Computed values

crystal, method, result
"H hopping along Si⁰-Si³⁺-O at a Si(110)/SiO2 interface, model H (entry 52: Si-Si 2.31 Å, Si-O-Si 146°) at +1.0% strain with charge +1", HSE06, E_f (relative to the atom in c-Si and the same-charge host) -1.70 eV; reaction energy of the hop 0.224 eV; migration barrier Em 1.30 eV
"In dopant occupying Si site 2 in plane 2 of an amorphous Ti₀.₅₀Si₀.₅₀ contact to Si (2 Ti and 4 Si nearest neighbors, sample 9)", "a tunnelling model on r²SCAN (VASP, relaxed, spin orbit: False)", common logarithm of the specific contact resistance ρc in Ω·cm² -8.73
atomic oxygen on a Fe monolayer on Cu/Fe(110), r²SCAN (VASP), O adsorption energy at 1/4 ML coverage -3.66 eV; differential O adsorption energy from 1/4 to 1/2 ML -2.24 eV; differential Ead of O (θ from 1/2 to 1 ML) -1.35 eV; ω⊥ of adsorbed O at θ = 1/4 ML 428 cm⁻¹
"C hopping along Si⁰-Si³⁺-O at a Si(110)/SiO2 interface, model H (entry 38: Si-Si 2.33 Å, Si-O-Si 137°)", PET-MAD (a learned potential), form. energy w.r.t. the atom in c-Si 0.288 eV; reaction energy of the hop 4.46 eV
O_ads on (111)-oriented Ir, "r²SCAN (VASP, four layers)", O adsorption energy at 1/4 ML coverage -1.69 eV; differential O adsorption energy from 1/4 to 1/2 ML -1.41 eV; differential Ead of O (θ from 1/2 to 1 ML) -0.406 eV
"O₂ on O-precovered 1 ML Re/Ru(0001) (3/4 ML O, -3% strain)", PET-MAD (a learned potential), O₂ dissociation barrier height 0.00 eV; energy change on dissociative chemisorption of O₂ -6.87 eV
the insertion of Al(CH3) into H3Si-SH, MP2 (PySCF), complex binding energy 15.85 kJ mol⁻¹; activation barrier for insertion 42.01 kJ mol⁻¹; overall reaction energy -182.44 kJ mol⁻¹
"Al for Si in plane 2 (site 3, with 4 Si as neighbours) at a contact of amorphous Ni0.50Si0.50 on Si, sample 4", HSE06 + spin-orbit coupling (our DFT code), segregation energy relative to the bulk -0.396 eV; change in electron Schottky barrier height 0.278 eV
O/Rh(1 ML)/Au(111), the mean of r²SCAN and BEEF-vdW, O adsorption energy at 1/4 ML coverage -2.95 eV; differential O adsorption energy from 1/4 to 1/2 ML -2.30 eV; differential Ead of O (θ from 1/2 to 1 ML) -1.99 eV; adsorbate-induced work function change at 1/4 ML 0.07 eV; ω⊥ of adsorbed O at θ = 1/4 ML 299 cm⁻¹; E(swapped) − E(unswapped) for the top two layers under oxygen 0.81 eV atom⁻¹
"O diffusion via Si²⁺-O-Si⁴⁺ at a SiO₂/Si(001) interface strained by +7.5% (model B, across 32: ∠Si-O-Si = 168°)", "r²SCAN (CP2K, relaxed)", reaction energy of the hop 0.00127 eV; migration barrier Em 2.14 eV
"P for Si in plane 1 (site 3, with 2 Ni and 2 Si as neighbours) at a contact of amorphous Ni0.50Si0.50 on Si, sample 2", HSE06 + spin-orbit coupling, segregation energy relative to the bulk -0.783 eV; change in electron Schottky barrier height -0.153 eV
"P dopant occupying Si site 1 in plane 1 of an amorphous Pt₀.₅₀Si₀.₅₀ contact to Si (2 Pt and 2 Si nearest neighbors, sample 3)", "a tunnelling model on r²SCAN (VASP, unrelaxed)", common logarithm of the specific contact resistance ρc in Ω·cm² -8.88